{"formula": "gaseous dimanganese decacarbonyl (Mn2(CO)10)", "case": "C atom (bonded to O and Mn; one of 10 alike), isolated, in vacuum", "xc": "r2SCAN+rVV10", "bond length d(C-O) [Å]": 1.14, "bond length d(C-Mn) [Å]": 1.84}
{"formula": "rutile TiO2 with 1 Be for Ti and 2 Ta for Ti in 16 formula units", "case": "lowest arrangement found, stress-free, space group Cm, the ideal rutile cell's axes a ≤ b", "xc": "DFT-LDA", "remark": "the same calculation in r2SCAN+rVV10 missed its lab check; the rutile cell is partly reconstructed; the rutile cell can't hold a distortion that may lower it; the cell is polar, so this may be a frozen ferroelectric's response; undoped rutile TiO2 comes out much too soft", "soft TO mode frequency for E ∥ a [cm⁻¹]": 70, "soft-mode wavenumber along b [cm⁻¹]": 78, "soft TO mode frequency for E ∥ c [cm⁻¹]": 80, "soft-mode fraction of the ionic dielectric tensor component ε_ion,aa": 0.16, "fraction of the b-axis ionic permittivity due to the soft mode": 0.12, "Δε_soft/ε_ion along c": 0.31}
{"formula": "RuF(OH)⁻ + F dissociation channel of electron attachment to an isolated RuF2(OH) molecule", "xc": "r2SCAN-D4//ωB97X-D3(BJ)", "remark": "not checked against measurements; an electronic state is unsure", "thermodynamic threshold energy at 0 K [eV]": 2.18}
{"formula": "MoCl5 on clean monoclinic HfO2(-111)", "case": "coverage 0.76 per nm², reacted: split into MoCl4 (on Hf and O) and Cl (on Hf), 1 Mo-Cl bond opened", "xc": "HSE06-D3//r2SCAN+rVV10", "remark": "not checked against measurements; other products may be lower", "energy change on reactive adsorption of the gas-phase molecule (negative if exothermic) [eV]": -5.06}